[transition-state theory on rev-vdW-DF2//r2SCAN+rVV10] amorphous SiO2 with 4.1 OH/nm², GeH4 adsorbed, 1.45 nm² cell, gas at 10 Pa (remark: not checked against measurements; one patch of a glass that a learned potential made; the reference surface relaxed to a lower form; the slab has a lower form): log10 of the equilibrium site occupancy (fraction of sites) by the intact molecule at 250 °C, neglecting reactions = -8.1
[DFT-r2SCAN] amorphous oxide with a metal composition of In:Ga:Zn = 3:1:1, In atom (bonded to 6 O; 3.92 Å from the defect) at an O vacancy holding one H (charge -1; as H on metal; the missing O was bonded to 2 In and 2 Zn; nearest metals Ga at 1.6 Å, In at 1.6 Å, Zn at 2.1 Å, Ga at 3.2 Å and Zn at 3.4 Å) (remark: such values missed their lab check, which had only other elements; a learned potential made the glass; it may ionize in a larger cell; metals trap two of the electrons, and in HSE06 such forms are almost never as stable as charge +1): ¹¹⁵In quadrupolar coupling constant C_Q = 158 MHz, quadrupolar asymmetry parameter ηQ = 0.60
[harmonic transition-state theory on optB88-vdW//rev-vdW-DF2] the reaction Al(N(CH3)2)3I* → Al(N(CH3)2)3* + I* on Al-terminated γ-TiAl(110) (remark: the same calculation in rev-vdW-DF2 missed its lab check on barriers): log10 of the rate constant of the forward reaction in s⁻¹ at 200 °C = 4.8, log10 of the rate constant of the forward reaction in s⁻¹ at 300 °C = 6.3, log10 of the rate constant of the forward reaction in s⁻¹ at 400 °C = 7.4, base-10 logarithm of the per-site reverse rate constant in s⁻¹ at 300 °C and unit coverages = 4.0
[PBEsol on HSE06 geometries] beta-Si3N4, iron in an interstitial position, charge 0, spin 1, about S6 symmetry, nucleus: N with 3 Si at 1.73 Å, 4.44 Å from the atom with the most spin, mean of 6 alike: isotropic hyperfine parameter A_iso of ¹⁴N = -0.48 MHz, axial part b of the ¹⁴N hyperfine interaction (A∥ = a_iso + 2b) = 0.06 MHz, CQ(¹⁴N) = -2.22 MHz, net spin within the atom's Voronoi cell = 0.000 electrons
[r2SCAN+rVV10] bare Co(0001), surface Co atom (bonded to 9 Co, and to Cl and Mo of the adsorbate; 0.3 Å above the adsorbate-free surface's top heavy atom) beside the adsorbed product of the step MoO2Cl* → MoO2* + Cl* (earlier: MoO2Cl2 dissociates at its bond to Cl), coverage 1.19 per nm² (remark: the product may have lower forms): Co-Co bond length (min) = 2.38 Å, d_max(Co–Co) = 2.63 Å, substrate–adsorbate bond distance d(Co–Cl) = 2.37 Å, substrate–adsorbate bond distance d(Co–Mo) = 2.77 Å
[r2SCAN + SOC] orthorhombic Ca3Ga5 in Cmcm, r2SCAN structure, axes a < b < c: resistivity–mean free path product for transport along a, constant-λ approximation = 18.1 ×10⁻¹⁶ Ω m², ρ₀λ product along b (constant mean free path approximation) = 66.3 ×10⁻¹⁶ Ω m², (ρ₀λ)_c, constant mean free path = 45.0 ×10⁻¹⁶ Ω m², ρλ product (constant mean free path, from the direction-averaged conductivity) = 32.4 ×10⁻¹⁶ Ω m²
[RPBE ΔSCF on r2SCAN+rVV10 geometries] gaseous molybdenum hexafluoride (MoF6), Mo atom (bonded to 6 F), isolated molecule (remark: its lab check passed, but lacked some of these elements; functionals disagree widely; less sure for a transition metal in a compound): core-level Mo 3d5/2 binding-energy shift (relative to Mo bonded to 6 C in gaseous hexacarbonylmolybdenum) = 8.21 eV
[DFT-HSE06] cubic MgO in Fm-3m, oxygen-site nitrogen, charge +2, spin 1/2, about C2v symmetry, nucleus: O with 1 N at 1.46 Å and 4 Mg at 1.98 to 2.29 Å, 1.46 Å from the atom with the most spin (remark: this charge is never the stable one): atomic p spin population ρp (PAW sphere) = 0.096 electrons
[rev-vdW-DF2] cleavage of hydrogen from surface-bound CH2NH, with CHNH and H both staying adsorbed, on NiSi2(111) terminated by silicon: C–H distance in the transition state, breaking bond = 1.74 Å, TS imaginary mode frequency with a frozen slab (absolute value) = 747 1/cm, net Bader charge on the adsorbate in the activated complex = -1.45 e, ZPE correction to Ea,fwd = -0.14 eV
[DFT-PBEsol] polar orthorhombic (Pca21) HfO2 with Ca on 6.25% of the cation sites and Mo on 6.25% of the cation sites, stress-free, one quasi-random Hf28Ca2Mo2O64 cell, single domain, axis 1 the long one and 3 along the polarization as counted from fluorite (remark: not checked against measurements): piezoelectric coefficient d33 = -2.2 pm/V, piezoelectric coefficient d31 = -4.9 pm/V, piezoelectric coefficient d32 = -2.0 pm/V, piezoelectric coefficient d15 = -3.4 pm/V, piezoelectric coefficient d24 = 9.0 pm/V, effective piezoelectric coefficient d33,f of a clamped film along c = -4.21 pm/V
[r2SCAN+rVV10] N2H4/α-Al2O3(0001) adsorption system, fluorinated surface with 15.3 bridging fluorine atoms/nm², coverage 0.73 per nm², intact: net Bader charge of the adsorbate = 0.03 e, vacuum energy level shift on adsorption = -0.40 eV
[DLPNO-CCSD(T)/CBS//B3LYP-D4 plus ωB97M-V/SMD solvation] the aqueous cleavage of the Si-O bond of Si(OH)2-O in the ring Si(OH)2O(Si(OH)2O) (a cluster model of strained SiO2) by HF, 3 further explicit waters, etchant at 1 mol/L, associative path (remark: this method missed its lab check; in ωB97M-V/SMD it lies below a neighboring minimum, so is no barrier from that side): G_rel of transition state 2 (H transfer and Si–O bond rupture, 25 °C, zero at the isolated reactants) = -24.3 kJ/mol
[scalar-relativistic LDA] an isolated pair of neutral Ti and Os atoms, lowest electronic state found, head-on collision, by centre-of-mass energy (remark: not checked against measurements; lacks spin-orbit coupling, which matters here): minimum approach distance at an energy of 1 eV = 1.453 Å, minimum approach distance at an energy of 3 eV = 1.426 Å, minimum approach distance at an energy of 10 eV = 1.353 Å, minimum approach distance at an energy of 30 eV = 1.229 Å, minimum approach distance at an energy of 100 eV = 1.036 Å
[DFT (LDA)] perovskite-structured CaHfO3, (001) film at +2% biaxial strain, space group P21/m, pseudocubic axes a ≤ b (remark: the same calculation in PBEsol on the r2SCAN+rVV10 structure missed its lab check): optical dielectric constant along the a axis = 4.50, ε∞ (E ∥ b) = 4.44, ε^∞_cc = 4.46
[ωB97M-V/SMD//B3LYP-D4 with no outer waters] [Ag(C2H8N2)(H2O)2]+ in aqueous media, roughly tetrahedral, singlet, ligand bound by 2 amine N; ligand, in any protonation state: ethylenediamine: lowest Wiberg bond order from Ag to the ligand's amine N = 0.15, highest Wiberg bond order from Ag to the ligand's amine N = 0.16, lowest Ag–OH2 Wiberg bond index = 0.06, maximum silver–water bond order (Wiberg) = 0.12
[transition-state theory on ωB97M-V//r2SCAN+rVV10] amorphous HfO2 with 6.7 OH/nm², reaction Ru(tmm)(CO)3 → Ru(tmm)(CO)2* + CO (Ru(tmm)(CO)3 = tricarbonyl(trimethylenemethane)ruthenium) at a full inhibitor layer of 3-hexyne (bound by hexyne + H* → C6H11*; 2.5 per nm²), 1.19 nm² cell, gas at 10 Pa (remark: not checked against measurements; a higher saddle may lie on the way; from a constrained structure, not a true saddle; one patch of a glass that a learned potential made; the separated products may be too high; with estimated vibrations): log10 of the site-normalized net reaction rate in s⁻¹ at 150 °C, with competing channels neglected = -35.9, log10 of the site-normalized net reaction rate in s⁻¹ at 250 °C, with competing channels neglected = -29.1, log10 of the site-normalized net reaction rate in s⁻¹ at 350 °C, with competing channels neglected = -24.5
[rev-vdW-DF2//PBE0-D3(BJ)] gas-phase reaction WO2Cl → WOCl + O (remark: not checked against measurements): ΔHr(T = 298 K) = 744.9 kJ/mol
[scalar-relativistic r2SCAN] isolated neutral C–S atom pair, lowest electronic state found, positive if the S end is positive (remark: the basis may hold a barely bound electron too tightly): net electric dipole at a pair distance of 0.15 Å = -3.06 D
[a mean-field microkinetic model on r2SCAN+rVV10//rev-vdW-DF2 (worse than guessing on published processes)] thermal ALD of CoAl on Al/Co-terminated CoAl(110) from Co(iPr-amd)2, then Al(CH3)3, doses: 10 Pa for 2 s then 100 Pa for 10 s, with 5 s purges, iPr-amd: N,N'-diisopropylacetamidinate (remark: this model missed its lab check; the precursor already loosens a ligand as it lands; the model has no sink for the precursor's carbon, so any that stays limits growth; the precursor may be bound too weakly, as this method favours another spin; the slab's lower magnetic state isn't used; no growth of CoAl, with solid C favoured; that may be false, as this functional puts deposition too far uphill): net per-cycle Al growth at 100 °C = 0.00 atoms/nm², net per-cycle Co growth at 100 °C = 0.00 atoms/nm², net per-cycle Al growth at 200 °C = 0.00 atoms/nm², net per-cycle Co growth at 200 °C = 0.00 atoms/nm², net per-cycle Al growth at 300 °C = 0.00 atoms/nm², net per-cycle Co growth at 300 °C = 0.00 atoms/nm²
[r2SCAN+rVV10//PBE0-D3(BJ)] the gas-phase reaction cyclo[C(CH2CH3)(SiCl3)CHCHCHCH] → cyclo[C(CHCH3)CHCHCHCH] + SiHCl3 (remark: the same calculation in ωB97M-V missed its lab check on main-group barriers): activation enthalpy at 298 K (one step) = 286.5 kJ/mol
[r2SCAN on HSE06 geometries] 4H-SiC in P63mc, complex of a silicon-site vacancy and oxygen in an interstitial position, 4H polytype, charge +1, spin 1/2, on the hexagonal site of Si, about Cs symmetry, nucleus: Si with 4 C at 1.88 to 1.89 Å, 4.59 Å from the atom with the most spin (remark: a lower, rearranged state exists; the isotropic part lacks core polarization): A_iso(²⁹Si) = -6.88 MHz, silicon-29 dipolar hyperfine coupling constant (A∥ − A_iso)/2 = -1.37 MHz
[HSE06 on r2SCAN geometries] S-substituted GaAs (F-43m, 3.7% S occupancy on the As site, 8.1×10²⁰ cm⁻³), periodic array of neutral dopants, at the undoped r2SCAN lattice, no spin-orbit coupling (remark: not checked against measurements; the Fermi level is uncertain; the sampled k-points may miss some valleys): penetration of the Fermi level into the conduction band = 0.951 eV
[r2SCAN-D4//PBE0-D3(BJ)] gas-phase reaction SiH3(OCH2CF3) → SiH2 + CF3CH2OH (remark: not checked against measurements; the saddle lies below the separated products): enthalpy of activation at 298 K (one step) = 306.4 kJ/mol
[r2SCAN+rVV10] HCl adsorbed on Ir(111), with a quarter layer of O in fcc hollows (2×2), coverage 0.98 per nm², reacted: split into Cl (on Ir) and H (on Ir), 1 Cl-H bond opened (remark: not checked against measurements; other products may be lower): energy change on reactive adsorption of the gas-phase molecule (negative if exothermic) = -1.39 eV
[LAK on r2SCAN geometries] a-InGaZnO4 (low density, 5.53 g/cc), Ga atom (bonded to 4 O; 2.42 Å from the defect) at interstitial H (charge -1; as a hydroxyl; nearest metals Ga at 2.4 Å, Zn at 2.5 Å, In at 3.1 Å, Ga at 3.4 Å and Zn at 3.6 Å) (remark: such values missed their lab check; a learned potential made the glass; metals trap two of the electrons, and in HSE06 such forms are almost never as stable as charge +1; includes a lasting rearrangement of the glass): C_Q (e²qQ/h) of ⁷¹Ga = -19.7 MHz
[rev-vdW-DF2] cyclo[CCCH2CHCHCHCHCH](ads) on Cu(111): net Bader charge of the adsorbate = -0.69 e, work function shift on adsorption at 1 adsorbate per 0.9 nm² = -0.97 eV, highest harmonic wavenumber of the adsorbate = 3048 1/cm
[HSE06 on r2SCAN+rVV10 geometries] Pca2₁ Hf0.5Zr0.5O2 with 6.25% Ge on the cation sites, (001) film at -3% biaxial strain, one quasi-random Hf15Zr15Ge2O64 cell (remark: not checked against measurements): computed bandgap (counting any defect levels) = 5.37 eV
[DFT-PBEsol] wurtzite-structure Al0.67Sc0.33N with 8.33% of its cation sites occupied by La, stress-free, one quasi-random Al28Sc16La4N48 cell: static dielectric constant perpendicular to c at fixed strain = 11.91, static dielectric constant along c at fixed strain = 16.21
[r2SCAN with HSE06 band edges + a hydrogenic model with r2SCAN's band mass] c-In2O3, magnesium in an interstitial position, in the growth that favours it most, with chemical potentials relative to the elements of -2.87 eV for Mg (remark: a lower state may be missing; not checked against measurements): formation energy E_f of the defect with charge +1 for a Fermi level at the top of the valence band = -0.47 eV, formation energy E_f of the defect with charge 0 for a Fermi level at the top of the valence band = 2.11 eV
[transition-state theory on ωB97M(2)//PBE0-D3(BJ)] gas-phase reaction SiMe(NMe2)3 + HF → SiF(NMe2)3 + CH4 (remark: not checked against measurements; the barrier from the reactants' complex may be much higher): log10 of the reaction frequency per molecule (s⁻¹) in 100 Pa of co-reactant at 200 °C = -15.2, log10 of the reaction frequency per molecule (s⁻¹) in 100 Pa of co-reactant at 300 °C = -12.2, log10 of the reaction frequency per molecule (s⁻¹) in 100 Pa of co-reactant at 400 °C = -10.1
[B3LYP-D4/C-PCM] first intermediate in the aqueous cleavage of the Ga-O bond of Ga(OH)2(H2O)-OIn(OH)2(H2O) (a cluster model of an oxide of In, Ga, Zn or Sn, such as IGZO or ITO) by HF2⁻, 3 further explicit waters, etchant at 1 mol/L, a path on which the metal first binds the new group; at this point: with the bond whole and a new group other than water on the metal: Ga(central)–O(leaving) bond length = 1.881 Å, length of the new Ga-F bond = 1.825 Å, bond angle between the newly attached and departing groups = 107 °
[RPBE on rescaled r2SCAN geometries] cubic Mo3Al in Pm-3n, chlorine in an interstitial position, under 1 bar each of HCl and H2, if no compound forms (remark: not checked against measurements): log₁₀ solubility of Cl (Cl/host atomic ratio) at 100 °C = -104.8, log₁₀ solubility of Cl (Cl/host atomic ratio) at 400 °C = -60.4, log₁₀ solubility of Cl (Cl/host atomic ratio) at 800 °C = -39.8